Calculated properties

cubic BN (boron nitride) (space group F4̄3m), V_B-mediated Be_B diffusion, zinc-blende, net charge -4; HSE06 hybrid DFT (remark: The guest and the vacancy have formal charges of one sign, so they may repel, and be kept together only by the definition); barrier to long-range migration in three dimensions 3.55 eV; highest solute-jump saddle-point energy Esp 2.48 eV
cubic ZnTe (zinc telluride) (space group F4̄3m), Mnᵢ migration, zinc-blende, doubly positive, unpaired electrons: 5; r2SCAN meta-GGA; barrier to long-range migration in three dimensions 0.50 eV